{"formula": "amorphous indium gallium zinc oxide with an atomic ratio of In:Ga:Zn = 1:4:1", "case": "O atom (bonded to 1 In and 2 Ga at 1.83 to 2.20 Å), pristine structure from quench run 3", "xc": "DFT-r2SCAN", "remark": "such values missed their lab check; a learned potential made the glass", "¹⁷O quadrupole coupling C_Q (eQV_zz/h) [MHz]": 5.87, "asymmetry parameter η of the electric field gradient tensor": 0.27}
{"formula": "amorphous In-Ga-Zn oxide (In:Ga:Zn = 5:1:6)", "case": "O atom (bonded to 1 Ga and 2 Zn; 2.93 Å from the defect) at interstitial H (charge -1; as a hydroxyl; nearest metals In at 2.7 Å, Zn at 2.7 Å, Ga at 2.8 Å, Zn at 2.8 Å and Zn at 3.3 Å)", "xc": "HSE06 on r²SCAN geometries", "remark": "such values missed their lab check; a learned potential made the glass; it may ionize in a larger cell; metals trap two of the electrons, and in HSE06 such forms are almost never as stable as charge +1", "¹⁷O quadrupole coupling C_Q (eQV_zz/h) [MHz]": 5.38}
{"formula": "amorphous indium gallium zinc oxide with an atomic ratio of In:Ga:Zn = 3:1:1", "case": "O atom (bonded to 2 In, 1 Ga and 1 Zn; 2.63 Å from the defect) at an O vacancy (charge 0; the missing O was bonded to 2 In, 1 Ga and 1 Zn; nearest metals Ga at 1.4 Å, In at 2.0 Å, In at 2.2 Å, Zn at 2.6 Å and Ga at 3.2 Å)", "xc": "LAK on r²SCAN geometries", "remark": "such values missed their lab check; a learned potential made the glass; it may ionize in a larger cell", "¹⁷O quadrupole coupling C_Q (eQV_zz/h) [MHz]": -2.09}
{"formula": "a-InGaZnO4 obtained at a quenching rate of 3 K ps⁻¹", "case": "O atom (bonded to 1 In, 1 Ga and 2 Zn; 2.64 Å from the defect) at an O vacancy with one H 3.4 Å away (charge -1; as H on metal; the missing O was bonded to 2 Ga and 2 Zn; the metals nearest to the vacant site are Zn at 1.3 Å, Zn at 1.6 Å, Ga at 2.3 Å, In at 2.8 Å and Ga at 3.2 Å)", "xc": "LAK on r²SCAN geometries", "remark": "such values missed their lab check; a learned potential made the glass; it may ionize in a larger cell; metals trap two of the electrons, and in HSE06 such forms are almost never as stable as charge +1", "¹⁷O quadrupole coupling C_Q (eQV_zz/h) [MHz]": -2.83}
{"formula": "a-Ga2O3", "case": "O atom (bonded to 3 Ga; 3.05 Å from the defect) at an O vacancy with one H 3.0 Å away (charge -1; as H on metal; the missing O was bonded to 3 Ga; the metals nearest to the vacant site are Ga at 1.0 Å, Ga at 1.8 Å, Ga at 2.5 Å, Ga at 3.0 Å and Ga at 3.2 Å)", "xc": "DFT-r2SCAN", "remark": "such values missed their lab check; a learned potential made the glass; metals trap two of the electrons; includes a lasting rearrangement of the glass", "¹⁷O quadrupole coupling C_Q (eQV_zz/h) [MHz]": 5.97, "asymmetry parameter η of the electric field gradient tensor": 0.18}
{"formula": "amorphous indium gallium zinc oxide with an atomic ratio of In:Ga:Zn = 2:1:3", "case": "O atom (bonded to 1 In, 1 Ga and 1 Zn; 3.48 Å from the defect) at interstitial H (charge -1; as a hydroxyl; nearest metals Zn at 2.4 Å, Zn at 2.5 Å, Ga at 2.5 Å, In at 2.8 Å and Ga at 3.0 Å)", "xc": "DFT-r2SCAN", "remark": "such values missed their lab check; a learned potential made the glass; metals trap two of the electrons, and in HSE06 such forms are almost never as stable as charge +1; includes a lasting rearrangement of the glass", "¹⁷O quadrupole coupling C_Q (eQV_zz/h) [MHz]": 4.54, "asymmetry parameter η of the electric field gradient tensor": 0.53}
{"formula": "amorphous In-Ga oxide (In:Ga = 1:2)", "case": "O atom (bonded to 2 In and 1 Ga; 3.45 Å from the defect) at interstitial H (charge -1; as H on metal; nearest metals Ga at 1.5 Å, Ga at 2.8 Å, Ga at 3.0 Å, Ga at 3.3 Å and In at 3.4 Å)", "xc": "LAK on r²SCAN geometries", "remark": "such values missed their lab check; a learned potential made the glass; usually not the lowest form at this charge", "¹⁷O quadrupole coupling C_Q (eQV_zz/h) [MHz]": 5.89}
{"formula": "amorphous In-Ga-Zn oxide (In:Ga:Zn = 2:3:1)", "case": "O atom (bonded to 1 In, 1 Ga and 2 Zn; 3.37 Å from the defect) at an O vacancy holding two H (charge +2; as one H on metal and a hydroxyl; the missing O was bonded to 1 In, 2 Ga and 1 Zn; nearest metals Ga at 1.8 Å, Ga at 2.3 Å, In at 2.4 Å, Zn at 2.8 Å and Ga at 3.4 Å)", "xc": "HSE06 on r²SCAN geometries", "remark": "such values missed their lab check; a learned potential made the glass", "¹⁷O quadrupole coupling C_Q (eQV_zz/h) [MHz]": 1.10}
{"formula": "amorphous indium gallium zinc oxide with an atomic ratio of In:Ga:Zn = 3:2:1", "case": "O atom (bonded to 2 In and 1 Ga; 3.35 Å from the defect) at an O vacancy (charge +2; the missing O was bonded to 2 In and 1 Ga; nearest metals Ga at 2.1 Å, In at 2.4 Å, In at 2.4 Å, In at 3.5 Å and Ga at 3.7 Å)", "xc": "LAK on r²SCAN geometries", "remark": "such values missed their lab check; a learned potential made the glass", "¹⁷O quadrupole coupling C_Q (eQV_zz/h) [MHz]": 5.06}
{"formula": "amorphous Ga-Zn-O with Ga:Zn = 1:2", "case": "O atom (bonded to 1 Ga and 3 Zn; 3.08 Å from the defect) at an O vacancy holding two H (charge 0; as two H on metals; the missing O was bonded to 4 Zn; nearest metals Zn at 1.6 Å, Zn at 1.8 Å, Zn at 2.3 Å, Zn at 2.6 Å and Zn at 3.4 Å)", "xc": "HSE06 on r²SCAN geometries", "remark": "such values missed their lab check; a learned potential made the glass", "¹⁷O quadrupole coupling C_Q (eQV_zz/h) [MHz]": -2.19}
{"formula": "amorphous indium gallium zinc oxide with an atomic ratio of In:Ga:Zn = 2:1:2", "case": "O atom (bonded to 1 In, 1 Ga and 2 Zn; 3.66 Å from the defect) at an O vacancy with one H 2.2 Å away (charge -1; as H on metal; the missing O was bonded to 2 In and 1 Zn; the metals nearest to the vacant site are Zn at 1.7 Å, In at 2.0 Å, In at 2.4 Å, Zn at 2.9 Å and Ga at 3.5 Å)", "xc": "DFT-r2SCAN", "remark": "such values missed their lab check; a learned potential made the glass; metals trap two of the electrons, and in HSE06 such forms are almost never as stable as charge +1", "¹⁷O quadrupole coupling C_Q (eQV_zz/h) [MHz]": -1.43, "asymmetry parameter η of the electric field gradient tensor": 0.33}
{"formula": "amorphous In-Zn-O with In:Zn = 1:1", "case": "O atom (neighbours Zn at 1.95 Å (which has 4 O), Zn at 1.97 Å (4 O), In at 2.09 Å (6 O), In at 2.47 Å (5 O); 2.95 Å from the defect) at an O vacancy holding one H (charge +1; as H on metal; the missing O was bonded to 1 In and 2 Zn; nearest metals Zn at 1.7 Å, Zn at 1.9 Å, In at 2.2 Å, Zn at 3.3 Å and Zn at 3.5 Å)", "xc": "LAK on r²SCAN geometries", "remark": "such values missed their lab check; a learned potential made the glass; the sign means little, as η is near 1", "¹⁷O quadrupole coupling C_Q (eQV_zz/h) [MHz]": 2.18, "asymmetry parameter η of the electric field gradient tensor": 0.72}
{"formula": "amorphous In-Zn oxide (In:Zn = 1:3)", "case": "O atom (bonded to 1 In and 3 Zn; 3.35 Å from the defect) at interstitial H (charge -1; as a hydroxyl; nearest metals Zn at 2.4 Å, Zn at 2.4 Å, Zn at 2.7 Å, Zn at 2.8 Å and Zn at 2.9 Å)", "xc": "HSE06 on r²SCAN geometries", "remark": "such values missed their lab check; a learned potential made the glass; it may ionize in a larger cell; metals trap two of the electrons, and in HSE06 such forms are almost never as stable as charge +1; includes a lasting rearrangement of the glass", "¹⁷O quadrupole coupling C_Q (eQV_zz/h) [MHz]": 1.74}
{"formula": "amorphous In-Ga-O with In:Ga = 2:1", "case": "O atom (bonded to 2 In and 1 Ga at 1.87 to 2.16 Å), pristine structure from quench run 4", "xc": "DFT-r2SCAN", "remark": "such values missed their lab check; a learned potential made the glass", "¹⁷O quadrupole coupling C_Q (eQV_zz/h) [MHz]": 2.11, "asymmetry parameter η of the electric field gradient tensor": 0.69}
{"formula": "amorphous indium gallium zinc oxide with an atomic ratio of In:Ga:Zn = 1:1:2", "case": "O atom (bonded to 2 Ga and 1 Zn; 2.85 Å from the defect) at an O vacancy holding one H (charge -1; as H on metal; the missing O was bonded to 2 Ga and 1 Zn; nearest metals Ga at 1.5 Å, Ga at 1.7 Å, Zn at 2.1 Å, Zn at 3.2 Å and Zn at 3.4 Å)", "xc": "HSE06 on r²SCAN geometries", "remark": "such values missed their lab check; a learned potential made the glass; metals trap two of the electrons, and in HSE06 such forms are almost never as stable as charge +1", "¹⁷O quadrupole coupling C_Q (eQV_zz/h) [MHz]": 5.83}
{"formula": "amorphous In-Ga-O with In:Ga = 1:1", "case": "O atom (bonded to 3 In and 1 Ga; 2.48 Å from the defect) at interstitial H (charge -1; as H on metal; nearest metals Ga at 1.5 Å, In at 2.0 Å, In at 2.8 Å, Ga at 3.1 Å and In at 3.5 Å)", "xc": "HSE06 on r²SCAN geometries", "remark": "such values missed their lab check; a learned potential made the glass; usually not the lowest form at this charge", "¹⁷O quadrupole coupling C_Q (eQV_zz/h) [MHz]": -2.60}
{"formula": "amorphous In-Ga-Zn oxide (In:Ga:Zn = 1:1:4)", "case": "O atom (bonded to 1 In, 1 Ga and 2 Zn; 3.43 Å from the defect) at an O vacancy (charge +2; the missing O was bonded to 4 Zn; nearest metals Zn at 1.9 Å, Zn at 2.0 Å, Zn at 2.2 Å, Zn at 2.5 Å and Zn at 3.4 Å)", "xc": "HSE06 on r²SCAN geometries", "remark": "such values missed their lab check; a learned potential made the glass; includes a lasting rearrangement of the glass", "¹⁷O quadrupole coupling C_Q (eQV_zz/h) [MHz]": 2.36}
{"formula": "amorphous Ga-Zn-O with Ga:Zn = 5:1", "case": "O atom (bonded to 2 Ga and 2 Zn; 2.51 Å from the defect) at interstitial H (charge +1; as a hydroxyl; nearest metals Ga at 2.3 Å, Ga at 2.4 Å, Ga at 2.6 Å, Zn at 2.6 Å and Ga at 3.1 Å)", "xc": "DFT-r2SCAN", "remark": "such values missed their lab check; a learned potential made the glass", "¹⁷O quadrupole coupling C_Q (eQV_zz/h) [MHz]": -3.36, "asymmetry parameter η of the electric field gradient tensor": 0.67}
{"formula": "amorphous indium gallium zinc oxide with an atomic ratio of In:Ga:Zn = 1:3:2", "case": "O atom (bonded to 2 In and 2 Zn; 3.47 Å from the defect) at an O vacancy (charge 0; the missing O was bonded to 1 In, 1 Ga and 2 Zn; nearest metals In at 1.5 Å, Zn at 1.8 Å, Ga at 2.0 Å, Zn at 2.5 Å and Ga at 3.6 Å)", "xc": "LAK on r²SCAN geometries", "remark": "such values missed their lab check; a learned potential made the glass", "¹⁷O quadrupole coupling C_Q (eQV_zz/h) [MHz]": 1.83}
{"formula": "amorphous Ga-Zn-O with Ga:Zn = 1:1", "case": "O atom (bonded to 1 Ga and 2 Zn; 3.40 Å from the defect) at interstitial H (charge +1; as a hydroxyl; nearest metals Ga at 2.4 Å, Zn at 2.6 Å, Zn at 2.9 Å, Ga at 3.2 Å and Zn at 3.2 Å)", "xc": "HSE06 on r²SCAN geometries", "remark": "such values missed their lab check; a learned potential made the glass; includes a lasting rearrangement of the glass", "¹⁷O quadrupole coupling C_Q (eQV_zz/h) [MHz]": 4.65}
{"formula": "amorphous indium gallium zinc oxide with an atomic ratio of In:Ga:Zn = 1:2:1", "case": "O atom (bonded to 2 Ga and 1 Zn; 3.19 Å from the defect) at an O vacancy (charge +2; the missing O was bonded to 1 In, 1 Ga and 1 Zn; nearest metals Zn at 2.5 Å, In at 2.8 Å, Ga at 2.9 Å, Ga at 3.2 Å and Zn at 3.3 Å)", "xc": "LAK on r²SCAN geometries", "remark": "such values missed their lab check; a learned potential made the glass", "¹⁷O quadrupole coupling C_Q (eQV_zz/h) [MHz]": 3.59}
{"formula": "amorphous In-Ga oxide (In:Ga = 1:5)", "case": "O atom (bonded to 1 In and 2 Ga; 2.69 Å from the defect) at an O vacancy holding one H (charge -1; as H on metal; the missing O was bonded to 1 In and 2 Ga; nearest metals Ga at 1.6 Å, Ga at 2.0 Å, In at 2.2 Å, Ga at 3.3 Å and Ga at 3.3 Å)", "xc": "DFT-r2SCAN", "remark": "such values missed their lab check; a learned potential made the glass; metals trap two of the electrons, and in HSE06 such forms are almost never as stable as charge +1", "¹⁷O quadrupole coupling C_Q (eQV_zz/h) [MHz]": 3.95, "asymmetry parameter η of the electric field gradient tensor": 0.15}
{"formula": "amorphous indium gallium zinc oxide with an atomic ratio of In:Ga:Zn = 2:1:1", "case": "O atom (bonded to 3 In and 1 Zn at 2.04 to 2.22 Å), pristine structure from quench run 8", "xc": "HSE06 on r²SCAN geometries", "remark": "such values missed their lab check; a learned potential made the glass", "¹⁷O quadrupole coupling C_Q (eQV_zz/h) [MHz]": 2.00}
{"formula": "amorphous In-Zn-O with In:Zn = 5:1", "case": "O atom (bonded to 4 In; 3.99 Å from the defect) at an O vacancy (charge +2; the missing O was bonded to 4 In; nearest metals In at 2.4 Å, In at 2.4 Å, In at 2.5 Å, In at 2.6 Å and Zn at 3.7 Å)", "xc": "DFT-r2SCAN", "remark": "such values missed their lab check; a learned potential made the glass", "¹⁷O quadrupole coupling C_Q (eQV_zz/h) [MHz]": 2.73, "asymmetry parameter η of the electric field gradient tensor": 0.53}